TaC2 (P6/mmm, no. 191)
functional: SCAN
formation energy: 1.4 eV/atom

Ir2ZnGa (Fm-3m, no. 225)
functional: TM
formation energy: -0.4 eV/atom

UCo2Ni2In (Imm2, no. 44)
functional: r²SCAN
remark: doubtful: it includes the strain energy of another functional's geometry
formation energy: -0.1 eV/atom

CoPdGeSi3 (R3m, no. 160)
functional: rVV10
remark: doubtful: it includes the strain energy of another functional's geometry
formation energy: -0.2 eV/atom

UPd2Al3 (P6/mmm, no. 191)
functional: HSE06
remark: not the ground state; doubtful: it includes the strain energy of another functional's geometry
formation energy: -0.9 eV/atom

Sn3AsO4F3 (R3)
functional: SevenNet-0 (machine-learned potential)
formation energy: -1.7 eV/atom

ordered CoMoSi1.5Ge0.5 (P4mm, no. 99)
functional: PBEsol
formation energy: -0.3 eV/atom

Zr6RuIn2 (P-62m, no. 189)
functional: HSE06
formation energy: -0.4 eV/atom

ordered Mg0.5Zn1.5LaAl2 (P-4m2, no. 115)
functional: LDA
formation energy: -0.4 eV/atom

LaOs2Zn2C (P4/mmm)
functional: r²SCAN
formation energy: -0.2 eV/atom

InAl2B2As5 (P1), P1 order with 50% unlike pairs
functional: r²SCAN
formation energy: -0.2 eV/atom

Fe2Pd9Bi (I4/mmm, no. 139), I4/mmm order with 67% unlike pairs
functional: PBEsol
remark: not the ground state
formation energy: -0.1 eV/atom